DFT results

Formula  Symmetry  Case  Theory  Remark  Result
SiO2/Si(110) interface  -  Si atom (bonded to 4 O at 1.58 to 1.74 Å; 2.3 Å from the defect's centre; 2.4 Å into the amorphous SiO2 from the interface) at interstitial H (charge +1; 1.3 Å into the amorphous SiO2 from the interface) in a stack  PBEsol ΔSCF on HSE06 geometries  atoms' shifts narrowly missed their lab check; one small model of the interface; the frozen core made Si's shifts 12% too large in test molecules  core-level Si 2p binding-energy shift (relative to the same atom without the defect) 1.16 eV; initial-state part of the Si 2p shift (relative to the same atom without the defect) 1.18 eV; final-state (screening) part of the Si 2p shift (relative to the same atom without the defect) -0.02 eV
SiO2 on a 4H-SiC(11-20) substrate  -  Si atom (bonded to 4 C at 1.83 to 1.89 Å; 2.7 Å from the defect's centre; 5.0 Å into the 4H-SiC from the interface) at interstitial C (charge +2; 7.3 Å into the 4H-SiC from the interface) in a stack  HSE06 ΔSCF  atoms' shifts narrowly missed their lab check; one small model of the interface; the frozen core made Si's shifts 12% too large in test molecules  core-level Si 2p binding-energy shift (relative to the same atom without the defect) 1.30 eV
α-quartz SiO2  P3221, trigonal  hydrogen interstitial defect next to a zirconium atom occupying a silicon lattice site, charge -1, atom: Si with 4 O at 1.63 to 1.67 Å and 1 H at 1.74 Å, 1.7 Å from the defect  r2SCAN ΔSCF  such values missed their lab check; the frozen core may make Si's shifts 10 to 20% too large  core-level Si 2p binding-energy shift (relative to the perfect crystal) -1.88 eV; initial-state part of the Si 2p shift (relative to the perfect crystal) -1.53 eV; final-state (screening) part of the Si 2p shift (relative to the perfect crystal) -0.35 eV
(001)-oriented monoclinic HfO2 on amorphous SiO2  -  Si atom (bonded to 4 O at 1.60 to 1.61 Å; 5.8 Å into the amorphous SiO2 from the interface) in a stack  r2SCAN ΔSCF on HSE06 geometries  atoms' shifts narrowly missed their lab check; one small model of the interface; the frozen core made Si's shifts 12% too large in test molecules  core-level Si 2p binding-energy shift (relative to the mean line inside the amorphous SiO2) -0.21 eV